DFT results

r2SCAN gives Cd2OSe in I-42d, #122 a ∂Eg/∂p of 20.7 meV/GPa, a calculated slope of Eg versus the natural logarithm of volume of -1.56 eV, a calculated aV (lowest direct gap) of -1.56 eV and a bulk modulus of 75.2 GPa.

r2SCAN+rVV10 predicts that CuLaBaTe3 in Pnma, #62 has a magnitude of CQ(La) of 6.96 MHz, a highest zero-field quadrupole resonance frequency of the La nuclei of 1.43 MHz, an electric field gradient Vzz at Cu of -0.96 ×10²¹ V/m², an asymmetry parameter η of the Cu EFG tensor of 0.04, a magnitude of CQ(Cu) of 5.13 MHz and a highest zero-field quadrupole resonance frequency of the Cu nuclei of 2.56 MHz.